First-principles data

InGa4AlP6 [Pmm2, orthorhombic], +2% uniaxial strain along [001] | PET-MAD-S 1.6 (machine-learned potential) | mean atomic volume 21.3 A^3/atom
Mg2Co2Ga [Immm, orthorhombic], on the lattice of Mg2Pd2Ga | r2SCAN | density of electronic states g(E) within roughly 0.2 eV on either side of the Fermi level 0.676 states/eV per atom | spin polarization around the Fermi energy -40.28 % | maximum atom-resolved spin moment 1.643 μ_B